Relaxed structures from a DFT study of Pt on Zn's site in MgZnO2 (Pmc21)

They can include metastable forms and reference structures, such as a clean host or a free molecule. Learned potentials proposed many of the starting structures, and made any amorphous part.

A periodic cell (Mg16O32PtZn15, charge -1, net moment 1 μB), relaxed in DD-RSH-CAM with forces of up to 0.10 eV/Å left:
64
Lattice="-6.5291 5.614 5.1527 -6.5291 5.614 -5.1527 -6.5291 -5.614 5.1527" pbc="T T T"
Mg -6.554 4.648 -2.567
O -8.203 3.73 -1.998
O -4.918 3.701 -1.999
O -9.853 6.553 -1.985
Mg -6.532 0.931 -0.026
Mg -3.27 0.933 -0.018
Mg -9.799 0.966 0.024
Zn -4.912 3.736 -0.01
Zn -11.432 3.784 0.002
Zn -8.153 3.763 -0.012
Mg -9.787 6.582 -0.026
Zn -11.448 9.351 0.002
Mg -13.047 0.965 0.074
O -11.416 1.912 0.505
O -4.905 1.843 0.554
O -8.136 1.863 0.553
O -13.104 4.72 0.553
O -9.78 4.728 0.574
O -6.517 4.691 0.63
O -11.437 7.462 0.578
O -13.061 10.3 0.613
Mg -9.796 -1.082 2.532
Zn -8.161 1.913 2.548
Zn -4.916 1.876 2.547
Mg -13.159 4.705 2.512
Mg -9.778 4.657 2.546
Mg -6.557 -0.931 2.583
Mg -3.275 -0.923 2.575
Zn -14.699 1.855 2.577
Mg -16.353 4.658 2.604
Mg -6.505 4.696 2.589
Zn -11.441 7.428 2.57
Zn -14.727 7.487 2.58
Pt -10.837 2.111 2.73
O -8.146 -1.923 3.149
O -4.912 -1.822 3.148
O -6.53 0.945 3.157
O -4.911 3.749 3.171
O -14.73 3.759 3.159
O -8.11 3.805 3.181
O -11.523 4.025 3.15
O -16.34 6.523 3.188
O -13.105 6.548 3.164
O -9.784 6.527 3.171
O -9.531 0.632 3.271
O -13.311 0.776 3.252
Zn -8.192 -1.882 5.129
Mg -13.064 0.946 5.119
Mg -6.55 0.969 5.115
Zn -14.687 3.738 5.143
Zn -11.451 3.747 5.131
Mg -9.789 0.901 5.196
Zn -8.171 3.75 5.157
O -8.187 -3.757 5.726
O -8.172 1.86 5.744
O -16.335 4.681 5.731
O -9.815 -0.958 5.801
O -14.695 1.867 5.755
O -11.425 1.856 5.763
O -13.076 4.695 5.769
O -9.808 4.688 5.755
Zn -14.665 1.823 7.735
Zn -11.435 1.896 7.766
O -13.038 0.922 8.381

A periodic cell (Mg16O32PtZn15, charge -2), relaxed in DD-RSH-CAM with forces of up to 0.23 eV/Å left:
64
Lattice="-6.5291 5.614 5.1527 -6.5291 5.614 -5.1527 -6.5291 -5.614 5.1527" pbc="T T T"
Mg -6.486 4.641 -2.574
Mg -9.776 4.722 -2.577
O -4.898 3.573 -2.012
O -8.167 3.761 -2.003
O -9.838 6.585 -1.974
Zn -4.899 3.783 -0.052
Mg -13.056 0.961 0.029
Mg -9.798 0.961 0.029
Mg -6.523 0.957 -0.045
Mg -3.274 0.957 -0.045
Zn -11.428 3.806 0.008
Zn -8.152 3.783 -0.025
Mg -9.767 6.59 -0.017
Zn -11.428 9.366 0.007
O -11.427 1.918 0.12
O -8.136 1.892 0.546
O -4.898 1.875 0.559
O -13.087 4.736 0.6
O -9.768 4.736 0.599
O -6.522 4.7 0.624
O -11.428 7.459 0.551
O -13.065 10.291 0.592
Zn -14.776 1.945 2.523
Zn -8.08 1.945 2.523
Zn -4.899 1.904 2.547
Zn -11.428 7.36 2.545
Mg -9.84 -0.973 2.577
Mg -6.551 -0.892 2.576
Mg -13.06 4.675 2.576
Mg -9.795 4.675 2.575
Mg -6.524 4.698 2.579
Zn -14.719 7.503 2.566
Pt -11.427 1.091 3.025
O -8.159 -1.854 3.149
O -4.898 -1.716 3.152
O -13.424 0.833 3.233
O -9.431 0.832 3.233
O -6.488 0.971 3.179
O -14.713 3.797 3.156
O -8.142 3.796 3.156
O -4.898 3.783 3.161
O -16.281 6.52 3.194
O -13.112 6.551 3.154
O -9.743 6.55 3.153
O -11.427 4.094 3.288
Zn -8.174 -1.832 5.127
Mg -6.56 0.976 5.135
Zn -14.675 3.761 5.149
Zn -8.18 3.762 5.149
Mg -12.995 0.98 5.174
Mg -9.86 0.979 5.174
Zn -11.428 3.75 5.162
O -8.19 -3.722 5.699
O -14.673 1.883 5.737
O -8.183 1.883 5.737
O -16.318 4.677 5.744
O -9.804 -0.915 5.776
O -13.093 4.742 5.781
O -9.762 4.741 5.78
O -11.427 1.945 5.961
Mg -9.803 -0.915 7.731
Zn -14.666 1.888 7.718
Zn -11.428 1.934 7.962
O -13.103 0.906 8.346

A periodic cell (Mg16O32PtZn15, net moment 2 μB), relaxed in HSE06:
64
Lattice="-6.5291 5.614 5.1527 -6.5291 5.614 -5.1527 -6.5291 -5.614 5.1527" pbc="T T T"
Mg -6.518 4.672 -2.586
O -4.909 3.733 -1.99
O -8.163 3.782 -1.989
O -9.793 6.544 -1.979
Mg -9.792 0.948 -0.002
Mg -13.058 0.959 0.011
Mg -6.539 0.95 -0.008
Mg -3.271 0.956 -0.01
Zn -4.909 3.739 -0.004
Zn -11.443 3.778 -0.006
Zn -8.172 3.755 -0.004
Mg -9.793 6.58 -0.009
Zn -11.447 9.352 -0.004
O -11.421 1.889 0.539
O -8.167 1.869 0.582
O -4.906 1.854 0.573
O -13.09 4.714 0.565
O -9.803 4.709 0.592
O -6.535 4.696 0.605
O -11.426 7.475 0.593
O -13.071 10.311 0.594
Mg -9.778 -1.077 2.535
Mg -13.153 4.714 2.529
Mg -6.542 -0.953 2.592
Mg -3.268 -0.938 2.573
Zn -14.702 1.892 2.56
Zn -8.11 1.867 2.56
Zn -4.883 1.87 2.558
Mg -6.55 4.648 2.577
Mg -9.821 4.681 2.561
Zn -14.712 7.521 2.581
Zn -11.446 7.461 2.581
Pt -11.192 1.877 2.732
O -8.139 -1.923 3.16
O -4.897 -1.854 3.152
O -9.547 0.691 3.25
O -13.112 0.922 3.188
O -6.494 0.924 3.175
O -8.197 3.745 3.157
O -4.928 3.742 3.167
O -14.724 3.76 3.164
O -11.527 3.96 3.183
O -16.33 6.536 3.17
O -9.794 6.543 3.172
O -13.1 6.564 3.176
Zn -8.183 -1.88 5.138
Mg -6.531 0.975 5.14
Zn -14.685 3.736 5.144
Zn -8.181 3.752 5.15
Mg -9.758 0.909 5.204
Mg -13.051 0.956 5.158
Zn -11.452 3.775 5.162
O -8.168 -3.758 5.733
O -14.685 1.857 5.737
O -11.403 1.865 5.718
O -8.156 1.877 5.748
O -16.332 4.68 5.727
O -9.809 -0.955 5.791
O -13.086 4.703 5.778
O -9.805 4.702 5.754
Zn -14.674 1.83 7.722
Zn -11.429 1.879 7.734
Mg -9.831 -0.96 7.754
O -13.042 0.901 8.333

A periodic cell (Mg16O32PtZn15, net moment 2 μB), relaxed in DD-RSH-CAM:
64
Lattice="-6.5291 5.614 5.1527 -6.5291 5.614 -5.1527 -6.5291 -5.614 5.1527" pbc="T T T"
Mg -6.531 4.666 -2.587
O -4.904 3.748 -1.993
O -8.171 3.772 -1.987
O -9.799 6.542 -1.973
Mg -13.058 0.949 0.003
Mg -9.79 0.939 -0.022
Mg -6.535 0.949 -0.007
Mg -3.267 0.954 -0.008
Zn -4.906 3.742 -0.001
Zn -11.441 3.767 -0.007
Zn -8.176 3.752 0.001
Mg -9.795 6.573 -0.007
Zn -11.443 9.354 0.001
O -11.417 1.872 0.51
O -8.168 1.859 0.582
O -4.903 1.854 0.575
O -13.084 4.709 0.577
O -9.805 4.707 0.6
O -6.538 4.689 0.61
O -11.426 7.473 0.592
O -13.071 10.307 0.598
Mg -9.773 -1.043 2.544
Mg -13.135 4.718 2.542
Mg -6.539 -0.948 2.589
Mg -3.269 -0.935 2.575
Zn -14.708 1.889 2.563
Zn -8.097 1.859 2.563
Zn -4.884 1.87 2.565
Mg -9.814 4.703 2.565
Mg -6.544 4.655 2.579
Zn -14.703 7.512 2.582
Zn -11.442 7.473 2.582
Pt -11.265 1.866 2.7
O -4.899 -1.856 3.146
O -8.142 -1.908 3.157
O -13.143 0.9 3.202
O -6.49 0.921 3.182
O -8.194 3.745 3.152
O -4.92 3.748 3.167
O -14.717 3.765 3.164
O -11.508 3.967 3.189
O -16.33 6.534 3.157
O -13.091 6.567 3.182
O -9.792 6.553 3.18
O -9.565 0.724 3.254
Zn -8.177 -1.879 5.138
Mg -6.527 0.962 5.143
Zn -14.687 3.739 5.148
Mg -13.065 0.942 5.158
Mg -9.75 0.902 5.207
Zn -8.178 3.747 5.152
Zn -11.449 3.787 5.167
O -8.164 -3.761 5.731
O -14.689 1.855 5.738
O -11.408 1.861 5.692
O -8.151 1.869 5.749
O -16.329 4.683 5.735
O -9.803 -0.954 5.79
O -13.083 4.706 5.778
O -9.799 4.704 5.758
Mg -9.821 -0.959 7.747
Zn -14.677 1.844 7.726
Zn -11.431 1.875 7.72
O -13.048 0.905 8.326
